Computed values

Task: estimate the PET-OMat-S (machine-learned potential) result for Zr3Co2Sn3 (space group P-62m).
Answer: elastic stiffness constant C<sub>44</sub> 67.20 GPa, polycrystalline Poisson's ratio ν (Hill average) 0.321, longitudinal wave velocity of the polycrystalline aggregate 4.586 km s⁻¹, aggregate shear-wave velocity V<sub>S</sub> 2.356 km s⁻¹ and elastic-constant Debye temperature T<sub>D</sub> 292.7 K